Simulation summary

formula  case  method  time to peak potential energy [fs]  PKA displacement at the potential energy maximum [angstrom]  minimum Al–Al pair separation r_min attained in the simulation box [angstrom]  Al–O distance of closest approach in the simulation cell [angstrom]  minimum O–O pair separation r_min attained in the simulation box [angstrom]
aluminium oxide (Al2O3)  O recoil, corundum-type, single 22.6 eV recoil event in a cell of 190 atoms at 0 K, primary knock-on atom bonded to 4 Al, launched ~3° off [-1010] and 48° off the vector to a bonded neighbour, aimed to miss the O atom 2.5 Å ahead by 0.1 Å  r2SCAN molecular dynamics  60.3  2.03  2.43  1.47  1.36